Calculated properties

PBEsol gives Mn substituting for Co in Y4CoCu3 (Pmm2) (1 in 4) a substitution energy of 1.10 eV.
PBEsol gives Ir substituting for Co in FeCoAl2 (P4/mmm) (1 in 8) a substitution energy of -0.56 eV.
HSE06 predicts that a cobalt substitutional on platinum (Co(Pt)) in Ba6PtNi (P-31c) (1 of 4 replaced) (remark: doubtful: it includes the strain energy of another functional's geometry) has a substitution energy of 4.02 eV.
r2SCAN gives an antimony substitutional on tantalum (Sb(Ta)) (site 3 of 4) in Ta4MoSe10 (Cm) (1 of 12 replaced) (remark: doubtful: it includes the strain energy of another functional's geometry) a substitution energy of 3.78 eV.
PET-OMat-S (machine-learned potential) predicts that a bismuth substitutional on yttrium (Bi(Y)) (next to 5 P and 1 Se) in Y4P3Se (I4/mmm) (1 of 16 replaced) has a substitution energy of 4.24 eV.
PBEsol gives an antimony substitutional on sulfur (Sb(S)) (site 1 of 2) in Zn2STe (R3m) (1 of 8 replaced) a substitution energy of 2.21 eV.
r2SCAN+SOC gives a zinc substitutional on gold (Zn(Au)) (site 4 of 5) in MgAu14Cu (P4/mmm) (1 of 28 replaced) (remark: doubtful: it includes the strain energy of another functional's geometry) a substitution energy of -0.28 eV.
optB86b-vdW predicts that a silver substitutional on lead (Ag(Pb)) (11-fold site) in Ba3Pb5 (Cmcm) (1 of 20 replaced) (remark: doubtful: it includes the strain energy of another functional's geometry) has a substitution energy of 0.88 eV.